DFT results

compound  space group  system  theory  remark  result
Au4B  R-3m  -2.4% biaxial strain in the (0001) plane  r²SCAN  -  density of states within about 0.2 eV of the Fermi level 0.341 states/eV per atom; energy relative to the unstrained cell 7.060 meV/atom; mean in-plane stress, positive in tension -2.994 GPa
Nb1 Ru3 Si2 V1  R3m  +3% biaxial strain in the (0001) plane, other dimensions held  r²SCAN  doubtful  energy relative to the unstrained cell 42.46 meV/atom
Au1 In1 S2  I-42d  -  GGA-PBEsol  -  volume 23.7 Å³ per atom
RuNiCu  Imm2  at 10 GPa  r²SCAN  -  longest distance from Ni to its first shell of neighbours 2.600 Å; change in volume -3.865 %